{"formula": "NiAgCu2", "sg": "P21/m", "xc": "BLYP", "D(E) averaged from about 0.2 eV below to about 0.2 eV above E_F [states/eV per atom]": 0.492}
{"formula": "Ta2SSe3", "sg": "Pm", "case": "two-dimensional (2D) nanosheet, 1 layer", "xc": "PBE+D3(BJ)", "D(E) averaged from about 0.2 eV below to about 0.2 eV above E_F [states/eV per atom]": 0.722}
{"formula": "IrCu2Al3", "sg": "Cmmm", "case": "(100) surface, 6.3 Å film", "xc": "GGA-PBEsol", "D(E) averaged from about 0.2 eV below to about 0.2 eV above E_F [states/eV per atom]": 0.326}
{"formula": "epsilon-FeSi-type nickel monosilicide", "case": "(001) surface, 8.9 Å film", "xc": "GGA-PBE", "D(E) averaged from about 0.2 eV below to about 0.2 eV above E_F [states/eV per atom]": 0.318}
{"formula": "NiCoSi4", "sg": "Pmmn", "case": "(100) surface, 5.6 Å film", "xc": "GGA-PBEsol", "D(E) averaged from about 0.2 eV below to about 0.2 eV above E_F [states/eV per atom]": 0.492}
{"formula": "NbWSe4", "sg": "C2/m", "case": "sheet, 2 layers", "xc": "rev-vdW-DF2", "D(E) averaged from about 0.2 eV below to about 0.2 eV above E_F [states/eV per atom]": 0.561}
{"formula": "SnAgTeSe", "sg": "R3m", "case": "(11-20) surface, 6.3 Å film", "xc": "WC", "D(E) averaged from about 0.2 eV below to about 0.2 eV above E_F [states/eV per atom]": 0.334}
{"formula": "RuPb2", "sg": "P42/mnm", "case": "(100) surface, 10.1 Å film", "xc": "GGA-PBEsol", "D(E) averaged from about 0.2 eV below to about 0.2 eV above E_F [states/eV per atom]": 0.704}
{"formula": "C49 titanium disilicide", "case": "(001) surface, 7.1 Å film", "xc": "revPBE", "D(E) averaged from about 0.2 eV below to about 0.2 eV above E_F [states/eV per atom]": 0.443}
{"formula": "IrO2", "case": "(100) film, about 11 Å thick", "xc": "r2SCAN+SOC", "D(E) averaged from about 0.2 eV below to about 0.2 eV above E_F [states/eV per atom]": 0.633}
{"formula": "CuCoSbAs", "sg": "P3m1", "case": "(11-20) surface, 3.8 Å film", "xc": "GGA-PBEsol", "D(E) averaged from about 0.2 eV below to about 0.2 eV above E_F [states/eV per atom]": 0.646}
{"formula": "NaCl-type scandium monocarbide", "case": "(001) surface, 13.9 Å film", "xc": "BLYP", "D(E) averaged from about 0.2 eV below to about 0.2 eV above E_F [states/eV per atom]": 0.790}
{"formula": "hcp elemental iron", "sg": "P6_3/mmc", "case": "(10-11) surface, 11.2 Å film", "xc": "GGA-PBEsol", "remark": "doubtful", "D(E) averaged from about 0.2 eV below to about 0.2 eV above E_F [states/eV per atom]": 1.608}
{"formula": "BiInAuCo", "sg": "Pmn2_1", "case": "(010) surface, 7.1 Å film", "xc": "GGA-PBEsol", "D(E) averaged from about 0.2 eV below to about 0.2 eV above E_F [states/eV per atom]": 0.875}
{"formula": "ZnFe2LiAs2", "sg": "Pmma", "case": "(110) surface, 5.8 Å film", "xc": "GGA-PBE", "remark": "doubtful", "D(E) averaged from about 0.2 eV below to about 0.2 eV above E_F [states/eV per atom]": 0.935}
{"formula": "ZrTiNTe2", "sg": "R3m", "case": "two-dimensional (2D) nanosheet, 2 layers", "xc": "optB88-vdW", "D(E) averaged from about 0.2 eV below to about 0.2 eV above E_F [states/eV per atom]": 0.411}